First-principles data

With DFT-PBE, we obtain for an AlSc₂N₃(10-10) slab (P-3m1) (thickness t = 8.1 Å) a nearest-neighbor distance averaged over all atoms of 2.010 Å, a slab thickness between the outermost nuclei of 6.789 Å and a minimum nearest-neighbour distance of 1.895 Å.
Calculations on a wurtzite InP(11-20) slab (thickness t = 6.3 Å) with DFT-PBE yield a nearest-neighbor distance averaged over all atoms of 2.547 Å, a slab thickness between the outermost nuclei of 4.615 Å and a minimum nearest-neighbour distance of 2.518 Å.
With rev-vdW-DF2, we obtain for a 2D slab of MgSn₂O₃ (Cmme) (2-layer) a nearest-neighbor distance averaged over all atoms of 2.112 Å, a thickness t measured between outermost atomic centres of 7.185 Å and a mean interlayer spacing ⟨d⟩ of 4.939 Å.
With DFT-PBEsol, we obtain for the (100) surface of Fe4Ni (C2/m) (5.7 Å film) a nearest-neighbor distance averaged over all atoms of 2.372 Å, a slab thickness between the outermost nuclei of 4.667 Å and a minimum nearest-neighbour distance of 2.334 Å.
Calculations on a 2D slab of Ge₂SbScSe₅ (P3m1) (2-layer) with rev-vdW-DF2 yield a nearest-neighbor distance averaged over all atoms of 2.760 Å, a thickness t measured between outermost atomic centres of 29.22 Å and a mean interlayer spacing ⟨d⟩ of 16.09 Å.
With DFT-PBE, we obtain for an Al₂Ga(001) slab (Immm) (thickness t = 17.4 Å) a nearest-neighbor distance averaged over all atoms of 2.848 Å, a slab thickness between the outermost nuclei of 15.73 Å and a minimum nearest-neighbour distance of 2.832 Å.
Calculations on a slab cut parallel to the (010) plane of SnPd (around 8 angstroms thick, outermost palladium swapped out for silver) with DFT-PBE yield a nearest-neighbor distance averaged over all atoms of 2.737 Å, a thickness t measured between outermost atomic centres of 6.354 Å and a dNN between a substituted site and the rest of the film of 2.795 Å.
Calculations on the (010) surface of Ca2ZnSn (Amm2) (6.5 Å film) with DFT-PBE yield a nearest-neighbor distance averaged over all atoms of 2.951 Å, a slab thickness between the outermost nuclei of 4.123 Å and a minimum nearest-neighbour distance of 2.753 Å.